DFT results

According to r2SCAN on r2SCAN+rVV10 geometries, intact adsorbed AsEt3 on OH-terminated α-cristobalite SiO₂(101) bearing 4.9 single Si–OH groups per square nanometer (adsorbate coverage of 0.61 per nm²) has an adsorbate-induced vacuum level shift relative to the adsorbate-free surface of -0.42 eV.
According to r2SCAN on r2SCAN+rVV10 geometries, reacted Sn(NMe2)4 (turned into C8H25N4Sn (with H from the slab, on Hf and O)) on hydroxylated monoclinic HfO2(001), with 7.6 bridging OH per nm² (coverage 0.95 per nm²) (remark: other products may be lower) has an adsorbate-induced vacuum level shift relative to the adsorbate-free surface of -0.89 eV.
At the r2SCAN on r2SCAN+rVV10 geometries level, intact adsorbed benzotriazole on β-Si3N4(0001) with 6.0 NH2 and 6.0 NH per nm² (coverage 0.67 per nm²) shows an adsorbate-induced vacuum level shift relative to the adsorbate-free surface of 0.61 eV.